First-principles data

## Ce1 Ni1 O8 V2 (P-3m1)
r2SCAN+U results
V 3d PDOS per atom integrated over occupied states: 2.9
band center ε_3d − E_VBM of occupied V states: -3.11 eV
O 2p PDOS per atom integrated over occupied states: 4.7
band center ε_2p − E_VBM of occupied O states: -2.32 eV

## Co3 Cr2 Ni3 (Pmmm)
DFT-r2SCAN results
average volume per atom: 11.1 Å^3/atom

## F5 Nb1 O1 Rb2 (I4mm)
DFT-r2SCAN results
magnitude of the Nb quadrupole coupling constant: 84.6 MHz
highest NQR transition frequency for Nb: 14.1 MHz
electric field gradient (EFG) V_zz at oxygen nuclei: -5.51 ×10²¹ V/m²
η_Q(O): 0.00
magnitude of the O quadrupole coupling constant: 3.41 MHz
highest NQR transition frequency for O: 1.02 MHz

## Cu3 Ga1 Sr4 (Pmm2)
DFT-r2SCAN results
second-order elastic constant C11: 51.9 GPa
second-order elastic constant C12: 26.7 GPa
second-order elastic constant C13: 23.4 GPa
second-order elastic constant C22: 38.3 GPa
second-order elastic constant C23: 24.2 GPa
second-order elastic constant C33: 30.3 GPa

## Ag1 Mn1 S4 Zr1 (Imma)
DFT-r2SCAN results
band center ε_3p − E_VBM of occupied S states: -3.09 eV

## Gd(IO3)3 (P21/c)
DFT-r2SCAN results
hole effective mass at 4° from the c* axis: 1.8 m₀
b-axis hole effective mass: 4.9 m₀
effective hole mass along a direction 4° from the a axis: 5.9 m₀

## Ir1 Pt1 Sr1 (Imma)
DFT-r2SCAN results
reflectivity at 450 nm: 59 %
reflectivity at 550 nm: 63 %
reflectivity at 633 nm: 69 %
reflectivity at 650 nm: 69 %

## hexagonal antiperovskite Ba3SbN
r2SCAN+rVV10 results
calculated SOC-corrected minimum direct gap: 0.96 eV